DFT results

At the r2SCAN meta-GGA level, In4NAs2Sb in I-4 shows a lowest optical phonon at the zone centre (negative if imaginary) of 52.85 cm⁻¹.
According to GGA-PBEsol, the gallium bismuth oxide GaBiO₄ in Cmmm (strained +2.25% in shear between [100] and [001]) (remark: doubtful) has a lowest optical phonon at the zone centre (negative if imaginary) of 88.19 cm⁻¹.